Calculated properties

At the r2SCAN+SOC level, SrAuIn [Pnma] shows a computed band gap of 0.00 eV.